DFT results

ωB97X-D3(BJ) gives gaseous MnBr2 (name: manganese dibromide) a Mn(center)–Br(ligand) distance of 2.324 Å and a Br-Mn-Br bond angle of 180 deg.